Simulation summary

We ran r²SCAN+rVV10 on Cs2NiTe2 in Pbam and found that its net magnetic moment μ is 0.0 μ_B/atom.
When IrTe<sub>2</sub> in Pnnm is calculated with r²SCAN+rVV10, the net magnetic moment μ is 0.0 μ_B/atom.
When reidite (ZrSiO<sub>4</sub>) in I4<sub>1</sub>/a is calculated with HSE06, the net magnetic moment μ is 0.0 μ_B/atom.
When SrMg(TeO<sub>3</sub>)<sub>2</sub> in P2<sub>1</sub>/c is calculated with r²SCAN, the net magnetic moment μ is 0.0 μ_B/atom.
We ran r²SCAN on K<sub>2</sub>WMo<sub>2</sub>ReO<sub>12</sub> in R-3m and found that its net magnetic moment μ is 0.0 μ_B/atom.
We ran r²SCAN+D4 on Li<sub>2</sub>I<sub>3</sub> in C2/m and found that its net magnetic moment μ is 0.0 μ_B/atom.
When SrCuPF in P4/nmm is calculated with r²SCAN, the net magnetic moment μ is 0.0 μ_B/atom.
We ran HSE06+D3 on PtSn3S8 in P-3m1 and found that its net magnetic moment μ is 0.0 μ_B/atom.
We ran r²SCAN on NiBe<sub>3</sub> in Fm-3m and found that its net magnetic moment μ is 0.0 μ_B/atom.
We ran r²SCAN on CsRb<sub>3</sub>CaP in P4/nmm (remark: the magnetic order is undecided) and found that its net magnetic moment μ is 0.0 μ_B/atom.
We ran r²SCAN+rVV10 on TlBiSe2 in P63/mmc and found that its net magnetic moment μ is 0.0 μ_B/atom.
We ran HSE06+D3 on HfO<sub>2</sub> in R-3 and found that its net magnetic moment μ is 0.0 μ_B/atom.
We ran r²SCAN+rVV10 on B<sub>3</sub>N<sub>3</sub>H<sub>2</sub> in P2<sub>1</sub>/m and found that its net magnetic moment μ is 0.0 μ_B/atom.
When YBi<sub>3</sub>Mn<sub>4</sub>O<sub>14</sub> in R32 is calculated with r²SCAN+U, the net magnetic moment μ is 0.0 μ_B/atom.
We ran r²SCAN on Cu<sub>3</sub>Ag<sub>3</sub>PbSn<sub>3</sub>Si<sub>6</sub>P<sub>12</sub> in R3m and found that its net magnetic moment μ is 0.0 μ_B/atom.
We ran r²SCAN on Ti<sub>3</sub>TaN<sub>4</sub> in R-3m and found that its net magnetic moment μ is 0.0 μ_B/atom.
We ran r²SCAN on orthorhombic perovskite SrOsO<sub>3</sub> and found that its net magnetic moment μ is 0.4 μ_B/atom.
We ran r²SCAN on MgNi<sub>3</sub>Rh<sub>3</sub>P<sub>4</sub> in P-6m2 and found that its net magnetic moment μ is 0.0 μ_B/atom.
We ran r²SCAN on α-Fe<sub>2</sub>O<sub>3</sub> and found that its net magnetic moment μ is 0.0 μ_B/atom. Measurements on it find a saturation moment per atom of 0.002 μB (α (hematite), in a saturating field, along perpendicular to [111], weak ferromagnetic moment of canted antiferromagnet).
When Cu<sub>2</sub>TaNb<sub>3</sub>O<sub>11</sub> in C2/c is calculated with r²SCAN+U, the net magnetic moment μ is 0.0 μ_B/atom.
When TiW<sub>5</sub>Re<sub>4</sub> in R-3m is calculated with r²SCAN, the net magnetic moment μ is 0.0 μ_B/atom.
We ran r²SCAN on K<sub>2</sub>Na<sub>2</sub>Ta<sub>3</sub>WO<sub>12</sub> in R3m and found that its net magnetic moment μ is 0.0 μ_B/atom.
We ran r²SCAN+rVV10 on RuAsSe in P2<sub>1</sub> and found that its net magnetic moment μ is 0.0 μ_B/atom.
We ran r²SCAN on Mn3Te in Pmmn and found that its net magnetic moment μ is 0.9 μ_B/atom.